r2SCAN gives rhombohedral Sr2LaBiO6 (R-3, rhombohedral) a volume of 16 Å3/atom.